Calculated properties

Calculations on AgYSe2 in #19 with r²SCAN yield a mass per unit volume of 5.909 g cm⁻³, a mean distance to the closest neighbouring atom of 2.750 Å, an a-axis length of 4.246 Å, a lattice constant b of 6.816 Å, a cell parameter along the c axis of 13.78 Å and a ⟨d_NN⟩ (Y site, 6-fold coordination) of 2.873 Å. When it is measured, the density is 5.79 g/cm³ (orthorhombic, AgErSe2 type, X-ray density).